DFT results

Task: estimate the ωB97X-D3(BJ) result for gaseous Ru(allyl)Br(CO)2⁻ (doublet, anion of: (allyl)bromodicarbonylruthenium).
Answer: Hirshfeld spin population on the allyl ligand 0.10, net Hirshfeld spin population at the Br site 0.06, min. Hirshfeld spin on one CO ligand 0.03 and highest Hirshfeld spin density on any one CO ligand 0.10

Task: estimate the ωB97X-D3(BJ) result for gaseous Ru(allyl)Cl(CO)3⁺ (doublet, cation of: (allyl)tricarbonylchlororuthenium).
Answer: Hirshfeld spin population on the allyl ligand 0.12, net Hirshfeld spin population at the Cl site 0.27, min. Hirshfeld spin on one CO ligand 0.00 and highest Hirshfeld spin density on any one CO ligand 0.06

Q: What does ωB97X-D3(BJ) give for gaseous Ru(allyl)Br(CO)3⁺ (doublet, cation of: (allyl)bromotricarbonylruthenium)?
A: The Hirshfeld spin population on the allyl ligand is 0.11, the net Hirshfeld spin population at the Br site is 0.36, the min. Hirshfeld spin on one CO ligand is 0.00 and the highest Hirshfeld spin density on any one CO ligand is 0.05.